Computed values

Cu2TlAlSe4 (Aem2, No. 39); DFT (LDA); D(E) averaged from about 0.4 eV below to about 0.4 eV above E_F: 0.178 states/eV per atom
MgCu2ZnO4 (Pmm2, No. 25), Pmm2 order with 100% unlike pairs; DFT (LDA); D(E) averaged from about 0.4 eV below to about 0.4 eV above E_F: 0.314 states/eV per atom
Zr4AlIn (Pm, No. 6); HSE12s; D(E) averaged from about 0.4 eV below to about 0.4 eV above E_F: 0.770 states/eV per atom
Y4SnPTe2 (Imma), C2/m order with 62% unlike pairs; hybrid DFT (HSE06); D(E) averaged from about 0.4 eV below to about 0.4 eV above E_F: 0.233 states/eV per atom
NbMoSi2C4 (P3m1), P3m1 order with 30% unlike pairs; mBEEF (remark: doubtful: the average over energy may be far from the value at the Fermi level itself, and can even change the other way); D(E) averaged from about 0.4 eV below to about 0.4 eV above E_F: 0.419 states/eV per atom
Sr4Ni3PdIn4 (Pm, No. 6), -1% biaxial strain in the (010) plane; DFT (PBEsol); D(E) averaged from about 0.4 eV below to about 0.4 eV above E_F: 0.628 states/eV per atom; avg. in-plane stress (+ = tension): -0.789 GPa
Ti2ZrMoS8 (P2/m, No. 10); hybrid DFT (HSE06); D(E) averaged from about 0.4 eV below to about 0.4 eV above E_F: 0.107 states/eV per atom; spin polarization P close to the Fermi level: 78.78 %; largest on-site spin moment: 1.499 μB
LiO2 (Pa-3), at 2.5 GPa; DFT (r2SCAN); D(E) averaged from about 0.4 eV below to about 0.4 eV above E_F: 1.183 states/eV per atom
Zr2Ti2W3N7 (R3m, No. 160); DFT (PBEsol); D(E) averaged from about 0.4 eV below to about 0.4 eV above E_F: 0.455 states/eV per atom
Cr2Co8In5Ga (I4/mmm, No. 139); mBEEF; D(E) averaged from about 0.4 eV below to about 0.4 eV above E_F: 0.703 states/eV per atom; spin polarization P close to the Fermi level: -9.37 %; largest on-site spin moment: 1.852 μB
Nb4Co3Ni3Cu2 (Pm), +1.6% biaxial strain in the (001) plane, other dimensions held; DFT (r2SCAN); D(E) averaged from about 0.4 eV below to about 0.4 eV above E_F: 1.230 states/eV per atom; strain energy: 10.40 meV/atom; avg. in-plane stress (+ = tension): 7.743 GPa
TiNbAl6 (Cmme, No. 67), at 6 GPa; LDA (VWN); D(E) averaged from about 0.4 eV below to about 0.4 eV above E_F: 0.306 states/eV per atom
Pd9CoSn2 (P4/mmm); DFT (PBEsol); D(E) averaged from about 0.4 eV below to about 0.4 eV above E_F: 0.872 states/eV per atom; spin polarization P close to the Fermi level: -32.12 %; largest on-site spin moment: 2.136 μB
La2BiTe (Cmme, No. 67), +0.75% biaxial strain in the (001) plane; DFT (r2SCAN); D(E) averaged from about 0.4 eV below to about 0.4 eV above E_F: 0.528 states/eV per atom; strain energy: 1.247 meV/atom; avg. in-plane stress (+ = tension): 0.730 GPa
TiMo2VTe8 (Pmm2); r2SCAN+rVV10; D(E) averaged from about 0.4 eV below to about 0.4 eV above E_F: 0.521 states/eV per atom; spin polarization P close to the Fermi level: -8.51 %; largest on-site spin moment: 1.258 μB
MnFe3Ni8 (Fmmm, No. 69); WC; D(E) averaged from about 0.4 eV below to about 0.4 eV above E_F: 0.960 states/eV per atom; spin polarization P close to the Fermi level: -34.30 %; largest on-site spin moment: 2.913 μB
NbSTe (Cm, No. 8); r2SCAN+rVV10 (remark: doubtful: the average over energy may be far from the value at the Fermi level itself, and can even change the other way); D(E) averaged from about 0.4 eV below to about 0.4 eV above E_F: 0.629 states/eV per atom
silicon ditelluride (SiTe2) (Pa-3, No. 205), +1.6% uniaxial strain along [111], other dimensions held; hybrid DFT (HSE06); D(E) averaged from about 0.4 eV below to about 0.4 eV above E_F: 0.487 states/eV per atom
LiMgCu12Al2 (Imm2, No. 44), +0.8% biaxial strain in the (010) plane; DFT (r2SCAN); D(E) averaged from about 0.4 eV below to about 0.4 eV above E_F: 0.256 states/eV per atom; strain energy: 1.265 meV/atom; avg. in-plane stress (+ = tension): 2.162 GPa
C2H4Sb4 (P21/c, No. 14), +2% biaxial strain in the (010) plane; HSE06+D3(BJ); D(E) averaged from about 0.4 eV below to about 0.4 eV above E_F: 0.119 states/eV per atom
Ca4ZnCu5Ga2 (Amm2); hybrid DFT (HSE06); D(E) averaged from about 0.4 eV below to about 0.4 eV above E_F: 0.336 states/eV per atom
Pb3RuFe2O9 (P4/mmm, No. 123); LDA+U; D(E) averaged from about 0.4 eV below to about 0.4 eV above E_F: 0.299 states/eV per atom; spin polarization P close to the Fermi level: 27.61 %; largest on-site spin moment: 3.893 μB
CoRu5Sn6 (C2/m, No. 12), -1.2% biaxial strain in the (001) plane; DFT (LDA); D(E) averaged from about 0.4 eV below to about 0.4 eV above E_F: 1.106 states/eV per atom; spin polarization P close to the Fermi level: -16.67 %; largest on-site spin moment: 0.952 μB
Ti5Al11 (P4mm, No. 99); SCAN; D(E) averaged from about 0.4 eV below to about 0.4 eV above E_F: 0.438 states/eV per atom